First-principles data

At the r2SCAN+DMFT at 600 K with no U on the anions, paramagnetic, from the conductivity under 0.5 eV level, ScTiN2 (space group R-3m) shows a DMFT plasma frequency from the optical conductivity below 0.5 eV of 5.57 eV.

According to r²SCAN, Zr6CI12 (10-11) (space group R-3) has an ionization energy of 4.26 eV.